Crystal; Symmetry; System; Theory; Remark; Result
rhombohedral Y3ScO6; R3, #146; uniaxial strain ∥ [0001]: -0.8%; r2SCAN+D3(BJ)-ATM; -; "energy relative to the unstrained cell 0.402 meV/atom; uniaxial stress, positive in tension -1.175 GPa"
monoclinic Ca4Zn2N2AsP; Pm, #6; -; MACE-MPA-0+D3(BJ) (machine-learned potential); -; bulk modulus 71 GPa
rhombohedral In4Al3P5As2; R3m, #160; ε = +3% along [11-20], all other strain components zero; HSE06; -; "mean distance to the nearest neighbour 2.466 Å; shortest distance from As to its first shell of neighbours 2.456 Å; longest distance from As to its first shell of neighbours 2.656 Å"
rhombohedral RbLaO2; R-3m, #166; -; GGA-PBEsol; -; "lowest optical phonon at the zone centre (negative if imaginary) 62.13 cm⁻¹; mean electronic relative permittivity 3.839; long-wavelength refractive index (mean over directions) 1.959; birefringence (extraordinary less ordinary index) -0.164"
tetragonal Hg2PoTe; P4/mmm, #123; ε = +3% along [110], all other strain components zero; HSE12; without LO-TO splitting; highest zone-center phonon 100 cm-1
monoclinic PbGe3SSe3; Cm, #8; -; HSE06; -; calculated band gap 0.5 eV
Zn4HgS2Te3; Cm; -; HSE06; -; "density 5.760 g/cm³; mean distance to the nearest neighbour 2.470 Å; lattice constant a 21.77 Å; lattice constant b 4.216 Å; lattice constant c 5.930 Å; β of the conventional cell 105.7 °"
rhombohedral Zn2SbV3O8; R-3m, #166; -; optPBE-vdW; not the ground state; volume 12 Å³/atom
tetragonal Mg2GdAg; I4/mmm, #139; at p = 3 GPa; vdW-DF2; -; "density of states within about 0.4 eV of the Fermi level 1.538 states/eV per atom; largest spin moment on one atom 6.851 μB"
monoclinic ordered Mg0.5Zn0.5O; Pm, #6; -; PBEsol+D3(BJ); doubtful: it includes the strain energy of another functional's geometry; formation energy -2.1 eV/atom
trigonal KIrAu3C6N6; P312, #149; -; r²SCAN; -; volume 18 Å³/atom
monoclinic Pb4SSeTe2; C2, #5; -; r²SCAN; -; volume 32 Å³/atom
trigonal ordered MoS0.5Se1.5; P3m1, #156; (0001) in-plane biaxial strain of +3%; PET-OMat-S+D3(BJ) (machine-learned potential); without LO-TO splitting; highest zone-center phonon 421 cm-1
cubic TiMnFePt; F-43m, #216; (001) in-plane biaxial strain of +1.5%; GGA-PBEsol; -; "orbital moment of the most magnetic element 0.024 μB; energy relative to the unstrained cell 2.850 meV/atom; mean in-plane stress, positive in tension 2.635 GPa"
monoclinic Ag7Pb3; C2/m, #12; at p = 5 GPa; r²SCAN; -; volume 20 Å³/atom
Fe3Pt4In; Pmmm; on the lattice of Fe3Pt4Al; GGA-PBEsol; -; magnetic moment 1.2 μB/atom
tetragonal SrCuSBr; P4/nmm, #129; -; r²SCAN; doubtful; hole mass (harmonic mean over directions) 1.125 m_e
hexagonal HfCo6Ge6; P6/mmm, #191; -; r2SCAN+rVV10; doubtful: it includes the strain energy of another functional's geometry; formation energy -0.2 eV/atom
trigonal TaNbInC; P-3m1, #164; -; r2SCAN+SOC; -; formation energy -0.5 eV/atom
half-Heusler TiNiGe; F-43m, #216; uniaxial strain ∥ [111]: +1.6%; HSE06; -; volume 15 Å³/atom
tetragonal Ta3Ir4Co; P4/mmm, #123; -; r²SCAN; -; "density of states within about 0.2 eV of the Fermi level 0.786 states/eV per atom; spin polarisation near the Fermi level -15.80 %; largest spin moment on one atom 2.239 μB"
hexagonal InSnCu2; P-6m2, #187; -; HSE06; -; calculated band gap 0.0 eV
tetragonal Y5AgSe8; I-4, #82; +1.12% shear deformation between [001] and [100]; HSE12s; -; calculated band gap 2.3 eV
cubic CoO; Fm-3m, #225; (110) in-plane biaxial strain of -1.6%; PBEsol+DMFT; not the ground state; "largest lasting moment of a d shell in the paramagnet 2.858 μB; largest instantaneous moment of a d shell 2.883 μB"